First-principles data

Compound & Symmetry & Theory & Result \\
\hline
AsBrCa2 & R-3m, rhombohedral & GGA-PBEsol & density 3.558 g/cm³; mean NN distance 2.945 Å; cell length a 4.268 Å; c-axis length 20.86 Å; average of the 6 shortest interatomic distances from the Br site 3.181 Å \\
AlCuNi & No. 156 & GGA-PBEsol & density 6.864 g/cm³; mean NN distance 2.457 Å; cell length a 2.646 Å; c-axis length 5.952 Å; average of the 12 shortest interatomic distances from the Ni site 2.559 Å \\